{"compound": "V2PdGa", "space_group": "P4/mmm", "method": "HSE06 hybrid DFT", "calculated Eg [eV]": 0.00}